First-principles data

PET-OMAD-S (machine-learned potential) predicts that lithium ruthenium antimonide (Li2RuSb2) (Cmcm) (remark: without LO-TO splitting) has a highest Γ-point phonon frequency of 327 cm-1.
DFT (PBEsol) predicts that PdSSe (P2_1/c) (remark: without LO-TO splitting) has a highest Γ-point phonon frequency of 426 cm-1.